Calculated properties

- Sc3Co2Si4 [C2/m]: r2SCAN meta-GGA average Bader volume per Sc atom 10.8 Å³, average Bader volume per Co atom 14.7 Å³, average Bader volume per Si atom 18.9 Å³